crystal, space group, system, method, remark, result
4H-carborundum, "P6_3mc, no. 186", "(Al_Si + H_i) complex, 4H polytype, charge 0, on the Si site with 4 C at 1.88 to 1.89 Å", r2SCAN meta-GGA, -, Bader charge of C (one atom 1.7 Å from the defect's centre) -2.03 e; Bader charge of C (one atom 1.9 Å from the defect's centre) -2.76 e; Bader charge of C (mean over 2 atoms 2.3 Å from the defect's centre) -2.80 e; Bader charge of Si (mean over 2 atoms 2.8 Å from the defect's centre) 2.74 e; Bader charge of Si (mean over 2 atoms 2.9 Å from the defect's centre) 2.75 e; Bader charge of Si (one atom 3.0 Å from the defect's centre) 2.73 e
the reaction SiF4* → SiF3* + F* on Ru/Si-terminated CsCl-type RuSi(110) precovered with 3.1 Cl per nm², -, 0.97 nm² cell, optB88-vdW//rev-vdW-DF2, the same calculation in rev-vdW-DF2 missed its lab check on clean surfaces' barriers; DFT didn't follow the whole path, activation barrier from the adsorbed reactant 0.87 eV; reverse activation barrier from the separately adsorbed products 1.33 eV; energy of the transition state relative to the gas-phase reactant 0.52 eV
α-cristobalite SiO2(101) slab terminated by 2.4 Me3SiO and 2.4 OH groups per nm² of surface, -, "surface C atom (bonded to 3 H, and to B of the adsorbate; 0.5 Å below the adsorbate-free surface's top heavy atom) beside reacted BH3 (turned into CH6B (with CH3 from the slab, on Si)), coverage 0.61 per nm²", r2SCAN on r2SCAN+rVV10 geometries, one of several forms of this termination; other products may be lower, "Bader charge of C (ground state) -0.57 e; Bader charge of C (with the core hole, counting its charge) -1.32 e"
wurtzite GaN, P63mc, "interstitial Rh, charge +1, spin 1, about C3v symmetry, nucleus: Ga with 4 N at 1.84 to 2.13 Å and 1 Rh at 2.30 Å, 2.3 Å from the atom with the most spin, mean of 3 alike", PBEsol on HSE06 geometries, -, quadrupole coupling eQVzz/h of ⁶⁹Ga -60.3 MHz; net spin on the atom (in its Voronoi cell) -0.003 electrons
reaction Ir(CH2CHCHCH2)(Cp)* → Ir(CH2CHCCH2)(Cp)* + H* on Ir(211) precovered with 7.7 O per nm², -, 1.82 nm² cell, rev-vdW-DF2, "this method missed its lab check on clean surfaces' barriers; the barrier may be too high, as the path starts above the reactants' lowest state", activation barrier from the adsorbed reactant 1.38 eV; energy of the transition state relative to the gas-phase reactant -0.95 eV
In vacancy near the pseudomorphic In0.5Ga0.5As/InP(001) interface, -, "0.8 Å into the InP from interface 1, at a site bonded to 2 As + 2 P", HSE06 hybrid DFT, one site in one model; the defect moves or rebonds away from this site; a broken-symmetry spin state; this method missed its lab check, effective correlation energy U (charge -1) -0.38 eV
"Ru(0001), with a full layer of H in fcc hollows", -, "Al atom (bonded to 3 H and N, and to 3 Ru of the surface) of intact adsorbed AlH3(NMe3), coverage 0.99 per nm²", r2SCAN on r2SCAN+rVV10 geometries, -, "Bader charge of Al (ground state) 2.18 e; Bader charge of Al (with the core hole, counting its charge) 1.66 e; adsorbate's gain of Bader electrons with the core hole (which overstates the charge transfer) 1.15"
clean Mo(110), -, "band of the antisymmetric C-H stretch of CH3 bonded to C (mixed with the C-H stretch of CH bonded to two C and two Mo; one mode per cell) at the reacting site after the step Pt(MeCp)Me3 → Pt(MeCp)Me2* + Me*, 1.1 nm² cell", rev-vdW-DF2, "such values missed their lab check in r2SCAN+rVV10; other bonds also changed, which the equation doesn't show; the product may have lower forms", harmonic wavenumber 2999 cm-1
cubic elemental silver (Ag), "Fm-3m, no. 225", "La diffusion via vacancies, on Ag's site, paired with a vacancy of Ag", optB86b-vdW on r2SCAN geometries, the same calculation in r2SCAN missed its lab check on differences between solutes, activation energy of diffusion with equilibrium vacancies 1.18 eV; activation energy of diffusion at a fixed vacancy concentration 0.23 eV
amorphous HfO2 with 6.7 OH per nm², -, "N atom (bonded to 2 H and C, and to Hf of the surface) of intact adsorbed MeNH2, coverage 0.84 per nm²", r2SCAN+rVV10, "one small patch, and a learned potential made the glass", bond length N-H 1.02 Å; bond length N-C 1.47 Å; bond length N-Hf (to the surface) 2.42 Å; height above the adsorbate-free surface's top heavy atom -1.3 Å
alpha-germanium, -, "(As_Ge + C_Ge) complex, net spin 0 μB at charge +1 and 1 μB at charge 0", r2SCAN meta-GGA, the pair isn't bound at some charges, mass-weighted displacement ΔQ between the charge states (+1/0) 5.29 amu^½ Å; largest displacement of an atom between the charge states (+1/0) 0.58 Å
CuAu-I ordered InGaAs2, P-4m2, "Ag on Ga's site, net spin 1 μB at charge -1 and 0 μB at charge -2", HISS, this method missed its lab check, transition level above valence band (-1/-2) 0.55 eV; transition level below conduction band (-1/-2) 0.40 eV
the reaction Ta(CH3O)4N* → Ta(CH3O)4* + N* on N-terminated ε-TaN(10-11), -, -, RPBE//rev-vdW-DF2, this method puts whole depositions too far uphill, reaction energy (each species adsorbed separately) -0.05 eV
MgZnO2, Pmc21, "P on Mg's site, an ordered alloy, with the pure elements as reservoirs", r2SCAN with HSE06 band edges, an unsure finite-size correction; not checked against measurements, formation energy with Fermi level in mid gap 0.94 eV; most stable charge with Fermi level in mid gap 3 e
rock-salt magnesia, -, "C_O, net spin 1 μB at charge +5 and 0 μB at charge +4", HISS, it has rearranged away from the named sites; one charge is never the lowest (negative U); an unsure charge correction; such values missed their lab check, emission width at 0 K (electron capture at charge +5) 0.90 eV
cubic boron nitride (BN), "F-43m, no. 216", "Fe_B, charge 0, spin 5/2, about Td symmetry, nucleus: B with 4 N at 1.55 to 1.57 Å, 4.44 Å from the atom with the most spin, mean of 12 alike", HSE06 hybrid DFT, in a test radical the isotropic part was over 25% off the all-electron value, isotropic ¹¹B hyperfine coupling a -0.06 MHz; axial ¹¹B hyperfine coupling b (A∥ = a + 2b) 0.29 MHz
"amorphous mixed oxide of indium, gallium and zinc in the atomic proportions 2:1:2", -, "O atom (neighbours Zn at 2.01 Å (which has 4 O), In at 2.10 Å (4 O), In at 2.23 Å (5 O), In at 2.28 Å (6 O)), defect-free, quenched sample 6", r2SCAN meta-GGA, not checked against measurements; a learned potential made the glass, initial-state O 1s binding-energy shift (relative to its element's mean in the defect-free film) 0.43 eV
amorphous In2O3, -, "O atom (neighbours In at 2.05 Å (which has 6 O), In at 2.05 Å (5 O), In at 2.15 Å (6 O)), defect-free, quenched sample 6, 1 eV broadening, energy scale calibrated to ZnO's measured peak", r2SCAN with half a core hole, not checked against measurements; a learned potential made the glass, peak cross-section of the O K-edge absorption (1st of 3 peaks) 0.96 Mb; peak cross-section of the O K-edge absorption (2nd of 3 peaks) 1.01 Mb; peak cross-section of the O K-edge absorption (3rd of 3 peaks) 0.98 Mb
cubic zinc telluride (ZnTe), "F-43m, no. 216", "(111) face, 21.2 Å slab, with a stepped cut in a cell of 8.65 × 8.65 Å at 60°, on one of the slab's two faces, for the Zn atom 1.41 Å below the outermost atom", r2SCAN meta-GGA, may depend on the slab's thickness, Bader charge 0.61 e; shortest Zn-Te distance 2.574 Å
otherwise H-terminated Si(110), -, "band of the bend of SiH bonded to three Si (the higher in wavenumber of 2 such; one mode per cell) beside the reacting site before the step SiH3CH3(g) → SiH2CH3* + H* (at two bonded surface atoms (bare Si and bare Si)), 1.3 nm² cell", rev-vdW-DF2, not checked against measurements, "infrared intensity (per cell, field normal to the surface) 0.3 km/mol"
amorphous In-Zn mixed oxide with a molar In-to-Zn ratio of 1:1, -, "In atom (bonded to 6 O; 3.80 Å from the defect) at an O vacancy (charge 0; the missing O was bonded to 2 In and 2 Zn; nearest metals In at 1.7 Å, In at 2.0 Å, Zn at 2.1 Å, Zn at 2.5 Å and In at 3.6 Å)", r2SCAN meta-GGA, not checked against measurements; a learned potential made the glass; with the core hole its sign may differ, initial-state In 1s binding-energy shift (relative to its element's mean in the defect-free film) 0.21 eV; initial-state In 1s binding-energy shift (relative to the same atom without the defect) -0.03 eV
Ti2AlC, P63/mmc, "P migration by the interstitial mechanism, at the highest saddle for diffusion within the (001) plane, P next to 3 Al and 2 Ti, host Al displaced off the lattice sites", r2SCAN meta-GGA, "rough, from a coarse k-mesh", relaxation volume 3.5 Å³
amorphous Ga-Zn mixed oxide with a molar Ga-to-Zn ratio of 2:1, -, "O atom (bonded to 2 Ga and 1 Zn; 2.20 Å from the defect) at an O vacancy with one H 4.1 Å away (charge -1; as H on metal; the missing O was bonded to 2 Ga and 1 Zn; the metals nearest to the vacant site are Zn at 1.3 Å, Ga at 1.4 Å, Ga at 2.5 Å, Ga at 3.3 Å and Ga at 3.7 Å)", LAK on r2SCAN geometries, such values missed their lab check; a learned potential made the glass; metals trap two of the electrons; includes a lasting rearrangement of the glass, quadrupole coupling C_Q of ¹⁷O 4.27 MHz
SiH3CH3* on Mo3Si(110) (Si-terminated) with 5.9 I per nm² pre-adsorbed, -, 1.35 nm² cell, r2SCAN+rVV10//rev-vdW-DF2, "a rough estimate, and no saddle; the path's top lies elsewhere", "energy to press the molecule through the layer, relative to the gas 1.19 eV"
gaseous FeCpEt(CO), -, name: carbonyl(cyclopentadienyl)(ethyl)iron, G0W0@ωB97X-D3(BJ)//ωB97X-D3(BJ), not checked against measurements; a ground state's spin is unsure, "binding energy of occupied level 7 (counted from the highest, with levels of like energy grouped) 13.1 eV; binding energy of occupied level 8 (counted from the highest, with levels of like energy grouped) 13.3 eV; binding energy of occupied level 9 (counted from the highest, with levels of like energy grouped) 13.4 eV; binding energy of occupied level 10 (counted from the highest, with levels of like energy grouped) 14.0 eV; binding energy of occupied level 11 (counted from the highest, with levels of like energy grouped) 14.4 eV; binding energy of occupied level 12 (counted from the highest, with levels of like energy grouped) 15.0 eV"
Si2H6 adsorbed on Si-terminated tetragonal WSi2(112) precovered with 4.8 CH3 per nm², -, 1.24 nm² cell, rev-vdW-DF2, -, net Bader charge on the adsorbate 0.00 e; work function change on adsorption 0.01 eV; highest harmonic wavenumber of the adsorbate 2164 cm-1
hexagonal tungsten monocarbide (WC), "P-6m2, no. 187", "Au diffusion via vacancies, on C's site, paired with a vacancy of C, rich limits set by the pure elements or spontaneous vacancies, ignoring other compounds", RPBE on r2SCAN geometries, the same calculation in r2SCAN missed its lab check; an upper bound; diffusion in real samples may be far faster, activation energy of diffusion with equilibrium vacancies (W-rich) 4.96 eV; activation energy of diffusion with equilibrium vacancies (C-rich) 5.36 eV
added oxygen atom in amorphous Ni50Zr50, -, "mean over cells, without zero-point energy", r2SCAN meta-GGA, "not checked against measurements; a site's energy may be too low, if the glass itself settled; a most stable site has a host atom moved to another place, and a lower one may have been missed; for H in metallic glasses such barriers are mostly above the measured ones; a learned potential made the glass", activation energy of diffusion 1.76 eV
neutral In–P bond hydrolysis in In(OH)2(H2O)–PH2 (InP cluster model) in water, -, "4 further explicit waters, in pure water, hydrolysis", ωB97M-V/SMD//B3LYP-D4, this method missed its lab check; includes the metal's uptake of water; the metal may hold too few waters, "Gibbs energy of the reactant complex relative to the separated reactants (25 °C) -9.7 kJ/mol; Gibbs energy of the intermediate relative to the separated reactants (with the bond whole and no new group other than water on the metal, 25 °C) 28.3 kJ/mol"
reaction Ni(CH2CHCH2)(Cp)* → Ni(cyclo[CCHCHCHCH])(CH2CHCH2)* + H* on Ni-terminated δ-Ni2Si(100) (axes b < a < c) precovered with 5.7 CH3 per nm², -, 1.05 nm² cell, r2SCAN+rVV10//rev-vdW-DF2, "the same calculation in rev-vdW-DF2 missed its lab check on clean surfaces' barriers; the layer rearranges into a higher form than its reference, and a lower one may exist; the barrier may be too low, as DFT didn't follow the whole path; it binds differently on the clean surface", "energy of the transition state less that on the clean surface, both relative to the gas 1.96 eV"
substitutional P on the Ru site at the Σ3 (112)[1-10] symmetric tilt grain boundary of CsCl-type RuAl, -, one solute atom per 0.87 nm², r2SCAN meta-GGA, not checked against measurements; the host has moments that may be an artifact, segregation energy from a substitutional site in bulk RuAl (negative if bound) (most stable site) -0.93 eV
monoclinic ZrO2, P21/c, "Ge on Zr's site next to interstitial O, charge +1, spin 1/2, about C1 symmetry, nucleus: O with 1 O at 1.32 Å and 2 Zr at 2.21 to 2.84 Å, part of the defect and with the most spin", r2SCAN on HSE06 geometries, "the sign means little, as η is near 1", quadrupole coupling eQVzz/h of ¹⁷O -14.7 MHz